DFT results

- NH2-terminated α-cristobalite SiO2(101) (4.9 NH2/nm²), band of the rock of NH2 bonded to Si (4 modes per cell) at the reacting site after the step N-H* + HfCl4 → N-HfCl3* + HCl, 1.6 nm² surface cell: r2SCAN+rVV10 (remark: such values missed their lab check in r2SCAN+rVV10; one of several forms of this termination; the product may have lower forms; less sure, as it couples to atoms that were held) harmonic wavenumber of the lowest mode in the band 851 cm^-1, harmonic vibrational frequency of the band's highest mode 884 cm^-1
- Si(100)-(2×1), with one H on each dimer atom, band of the antisymmetric Si-Cl stretch of Cl bonded to Si (2 modes per cell) at the reacting site after the step Si-H* + SiCl4 → Si-SiCl3* + HCl, 1.2 nm² cell: r2SCAN+rVV10 (remark: the product may have lower forms) harmonic wavenumber of the lowest mode in the band 562 cm^-1, harmonic vibrational frequency of the band's highest mode 570 cm^-1, harmonic frequency (E ⊥ surface) 562 cm^-1, IR frequency in the harmonic approximation, with the E-field along the surface 567 cm^-1